DFT results

tetragonal AlPd₂Y₃ [P4/mmm]
functional: SevenNet-0 (machine-learned potential)
volume: 22.5 Å³/atom

trigonal ordered Cs₀.₅Li₀.₅Hg₂Bi [P3m1]
functional: optPBE-vdW
remark: doubtful: it includes the strain energy of another functional's geometry
formation enthalpy: -0.15 eV per atom

hexagonal YbNaSe₂ [P6₃/mmc]
functional: DFT-PBEsol
remark: 4f levels left out
modulus of rigidity (Hill average): 23.02 GPa
E_VRH: 58.73 GPa
c11: 92.49 GPa
c12: 26.36 GPa
c13: 21.19 GPa

trigonal W₄V₂C₃N₃ [P3m1]
functional: PET-OMat-S (machine-learned potential)
compression modulus: 347 GPa